In-Zn-O in the amorphous phase (In:Zn at. ratio 1:3), O atom (neighbours Zn at 1.87 Å (which has 3 O), Zn at 2.00 Å (5 O), Zn at 2.01 Å (4 O), In at 2.26 Å (6 O); 3.16 Å from the defect) at an O vacancy (charge 0; the missing O was bonded to 1 In and 3 Zn; nearest metals Zn at 1.7 Å, Zn at 1.8 Å, In at 2.0 Å, Zn at 2.4 Å and In at 3.3 Å) by LAK with a full core hole on r2SCAN geometries (remark: such values missed their lab check; a learned potential made the glass) -> O K-edge absorption onset shift relative to the same atom without the defect -0.49 eV, shift in the center of gravity of the O K-edge absorption relative to the same atom without the defect 0.13 eV
InGaZnO₄ quenched into the amorphous state at 270 K ps⁻¹, O atom (of a hydroxyl; neighbours Ga at 1.87 Å (which has 4 O), In at 2.26 Å (6 O); H at 0.983 Å; 0.98 Å from the defect) at interstitial H (charge +1; as a hydroxyl; nearest metals Ga at 2.4 Å, Ga at 2.6 Å, In at 2.7 Å, In at 2.8 Å and Ga at 2.9 Å) by r2SCAN with half a core hole (remark: such values missed their lab check; a learned potential made the glass) -> O K-edge absorption onset shift relative to the same atom without the defect 2.22 eV, shift in the center of gravity of the O K-edge absorption relative to the same atom without the defect 1.49 eV
amorphous phase of In-Ga-Zn-O with 1:3:6 cation stoichiometry, O atom (of a hydroxyl; neighbours Zn at 1.97 Å (which has 4 O), In at 2.15 Å (5 O); H at 0.970 Å; 0.97 Å from the defect) at interstitial H (charge +1; as a hydroxyl; nearest metals Zn at 2.5 Å, In at 2.5 Å, Zn at 2.8 Å, In at 2.8 Å and Zn at 2.8 Å) by LAK with a full core hole on r2SCAN geometries (remark: such values missed their lab check; a learned potential made the glass) -> O K-edge absorption onset shift relative to the same atom without the defect 1.82 eV, shift in the center of gravity of the O K-edge absorption relative to the same atom without the defect 0.64 eV
amorphous In-Ga-Zn oxide (In:Ga:Zn = 4:2:3), O atom (neighbours Ga at 1.88 Å (which has 4 O), In at 2.05 Å (5 O), In at 2.06 Å (5 O); 2.43 Å from the defect) at an O vacancy (charge 0; the missing O was bonded to 3 In and 1 Zn; nearest metals Zn at 1.8 Å, In at 2.1 Å, In at 2.6 Å, In at 2.7 Å and Ga at 3.1 Å) by r2SCAN with half a core hole (remark: such values missed their lab check; a learned potential made the glass) -> O K-edge absorption onset shift relative to the same atom without the defect -0.28 eV, shift in the center of gravity of the O K-edge absorption relative to the same atom without the defect 0.13 eV
amorphous phase of In-Ga-Zn-O with 2:2:1 cation stoichiometry, O atom (of a hydroxyl; neighbours Ga at 1.99 Å (which has 4 O), In at 2.24 Å (6 O), In at 2.25 Å (6 O); H at 0.988 Å; 0.99 Å from the defect) at interstitial H (charge +1; as a hydroxyl; nearest metals In at 2.6 Å, Ga at 2.6 Å, In at 2.7 Å, Ga at 2.7 Å and Ga at 3.0 Å) by r2SCAN with a full core hole (remark: such values missed their lab check; a learned potential made the glass) -> O K-edge absorption onset shift relative to the same atom without the defect 2.25 eV, shift in the center of gravity of the O K-edge absorption relative to the same atom without the defect 0.90 eV
In-Zn-O in the amorphous phase (In:Zn at. ratio 1:1), O atom (of a hydroxyl; neighbours Zn at 1.96 Å (which has 5 O), Zn at 2.05 Å (4 O), In at 2.25 Å (5 O); H at 0.976 Å; 0.98 Å from the defect) at interstitial H (charge +1; as a hydroxyl; nearest metals Zn at 2.3 Å, Zn at 2.5 Å, In at 2.7 Å, Zn at 2.7 Å and In at 2.9 Å) by r2SCAN with half a core hole (remark: such values missed their lab check; a learned potential made the glass; includes a lasting rearrangement of the glass) -> O K-edge absorption onset shift relative to the same atom without the defect 2.20 eV, shift in the center of gravity of the O K-edge absorption relative to the same atom without the defect 1.44 eV
amorphous phase of In-Ga-Zn-O with 5:1:6 cation stoichiometry, O atom (of a hydroxyl; neighbours Zn at 1.94 Å (which has 4 O), Zn at 2.22 Å (5 O), In at 2.26 Å (6 O); H at 0.991 Å; 0.99 Å from the defect) at interstitial H (charge +1; as a hydroxyl; nearest metals Zn at 2.2 Å, Zn at 2.3 Å, Zn at 2.4 Å, In at 2.8 Å and In at 2.9 Å) by LAK with a full core hole on r2SCAN geometries (remark: such values missed their lab check; a learned potential made the glass) -> O K-edge absorption onset shift relative to the same atom without the defect 1.90 eV, shift in the center of gravity of the O K-edge absorption relative to the same atom without the defect 0.82 eV
amorphous In-Ga-Zn oxide (In:Ga:Zn = 1:1:2), O atom (neighbours Zn at 1.94 Å (which has 4 O), Ga at 1.98 Å (4 O), In at 2.24 Å (5 O), In at 2.32 Å (6 O); 2.32 Å from the defect) at an O vacancy (charge +2; the missing O was bonded to 2 Ga and 1 Zn; nearest metals Ga at 2.1 Å, Zn at 2.4 Å, Zn at 3.1 Å, Ga at 3.2 Å and Zn at 3.5 Å) by r2SCAN with half a core hole (remark: such values missed their lab check; a learned potential made the glass) -> O K-edge absorption onset shift relative to the same atom without the defect 0.35 eV, shift in the center of gravity of the O K-edge absorption relative to the same atom without the defect -0.21 eV
amorphous phase of In-Ga-Zn-O with 3:1:1 cation stoichiometry, O atom (of a hydroxyl; neighbours Zn at 1.97 Å (which has 4 O), In at 2.20 Å (6 O); H at 0.988 Å; 0.99 Å from the defect) at interstitial H (charge +1; as a hydroxyl; nearest metals Zn at 2.4 Å, In at 2.6 Å, Ga at 2.7 Å, In at 3.1 Å and In at 3.1 Å) by LAK with a full core hole on r2SCAN geometries (remark: such values missed their lab check; a learned potential made the glass) -> O K-edge absorption onset shift relative to the same atom without the defect 1.02 eV, shift in the center of gravity of the O K-edge absorption relative to the same atom without the defect 0.83 eV
In-Ga-O in the amorphous phase (In:Ga at. ratio 3:1), O atom (neighbours Ga at 2.01 Å (which has 5 O), In at 2.18 Å (6 O), In at 2.18 Å (5 O), In at 2.19 Å (6 O); 3.07 Å from the defect) at an O vacancy (charge +2; the missing O was bonded to 3 In and 1 Ga; nearest metals Ga at 1.9 Å, In at 2.3 Å, In at 2.5 Å, In at 2.5 Å and In at 3.4 Å) by r2SCAN with half a core hole (remark: such values missed their lab check; a learned potential made the glass; includes a lasting rearrangement of the glass) -> O K-edge absorption onset shift relative to the same atom without the defect -0.24 eV, shift in the center of gravity of the O K-edge absorption relative to the same atom without the defect 0.35 eV
In-Ga-O in the amorphous phase (In:Ga at. ratio 1:1), O atom (of those within 4 Å) whose 1s level changes most at an O vacancy (charge +2) by r2SCAN with half a core hole (remark: such values missed their lab check; a learned potential made the glass; some sites include a lasting rearrangement of the glass) -> O K-edge onset shift relative to the same atom without the defect, averaged over 16 sites -0.25 eV, lowest value over 16 sites of the oxygen K-edge X-ray absorption onset shift, referenced to the same atom without the defect -1.17 eV, maximum signed shift among 16 sites of the O K-edge NEXAFS onset from that of the same atom in the defect-free cell 0.51 eV, site-to-site variation in the shift of the oxygen K-edge onset (1σ, 16 sites) 0.50 eV, site-averaged O K-edge onset shift ΔE_onset for O bonded to 2 In and 1 Ga (4 sites, relative to the same atom in the defect-free cell) -0.49 eV, site-averaged O K-edge onset shift ΔE_onset for O bonded to 1 In and 2 Ga (6 sites, relative to the same atom in the defect-free cell) -0.38 eV
amorphous phase of In-Ga-Zn-O with 1:2:1 cation stoichiometry, O atom (of a hydroxyl; neighbours Zn at 1.92 Å (which has 4 O), Zn at 1.99 Å (5 O); H at 0.964 Å; 0.96 Å from the defect) at interstitial H (charge +1; as a hydroxyl; nearest metals Zn at 2.4 Å, Zn at 2.5 Å, Zn at 2.7 Å, Ga at 3.1 Å and Ga at 3.1 Å) by r2SCAN with half a core hole (remark: such values missed their lab check; a learned potential made the glass) -> O K-edge absorption onset shift relative to the same atom without the defect 1.50 eV, shift in the center of gravity of the O K-edge absorption relative to the same atom without the defect 1.04 eV
amorphous phase of In-Ga-Zn-O with 1:1:4 cation stoichiometry, O atom (neighbours Zn at 1.93 Å (which has 4 O), Zn at 1.95 Å (4 O), Zn at 1.99 Å (4 O), Zn at 2.03 Å (3 O); 2.96 Å from the defect) at an O vacancy (charge 0; the missing O was bonded to 1 In, 1 Ga and 1 Zn; nearest metals In at 1.1 Å, Zn at 1.8 Å, Ga at 2.9 Å, Zn at 3.1 Å and Zn at 3.3 Å) by LAK with a full core hole on r2SCAN geometries (remark: such values missed their lab check; a learned potential made the glass) -> O K-edge absorption onset shift relative to the same atom without the defect -0.32 eV, shift in the center of gravity of the O K-edge absorption relative to the same atom without the defect -0.04 eV
amorphous phase of In-Ga-Zn-O with 5:1:3 cation stoichiometry, O atom (of a hydroxyl; neighbours In at 2.09 Å (which has 6 O), In at 2.15 Å (6 O); H at 1.002 Å; 1.0 Å from the defect) at interstitial H (charge +1; as a hydroxyl; nearest metals In at 2.5 Å, In at 2.5 Å, In at 3.0 Å, In at 3.0 Å and In at 3.0 Å) by r2SCAN with half a core hole (remark: such values missed their lab check; a learned potential made the glass) -> O K-edge absorption onset shift relative to the same atom without the defect 1.71 eV, shift in the center of gravity of the O K-edge absorption relative to the same atom without the defect 1.79 eV
amorphous phase of In-Ga-Zn-O with 10:1:1 cation stoichiometry, O atom (neighbours Zn at 2.02 Å (which has 5 O), In at 2.12 Å (5 O), In at 2.19 Å (6 O), In at 2.23 Å (6 O); 2.54 Å from the defect) at an O vacancy (charge 0; the missing O was bonded to 4 In; nearest metals In at 1.7 Å, In at 2.3 Å, In at 2.6 Å, In at 2.7 Å and Ga at 3.4 Å) by r2SCAN with a full core hole (remark: such values missed their lab check; a learned potential made the glass; it may ionize in a larger cell) -> O K-edge absorption onset shift relative to the same atom without the defect -0.39 eV, shift in the center of gravity of the O K-edge absorption relative to the same atom without the defect -0.22 eV
amorphous phase of In-Ga-Zn-O with 2:1:2 cation stoichiometry, O atom (of a hydroxyl; neighbours Ga at 1.91 Å (which has 4 O), Zn at 2.08 Å (5 O), In at 2.57 Å (6 O); H at 0.997 Å; 1.0 Å from the defect) at interstitial H (charge +1; as a hydroxyl; nearest metals Ga at 2.3 Å, Ga at 2.5 Å, Zn at 2.7 Å, Ga at 3.3 Å and In at 3.3 Å) by LAK with a full core hole on r2SCAN geometries (remark: such values missed their lab check; a learned potential made the glass; includes a lasting rearrangement of the glass) -> O K-edge absorption onset shift relative to the same atom without the defect 1.37 eV, shift in the center of gravity of the O K-edge absorption relative to the same atom without the defect 0.99 eV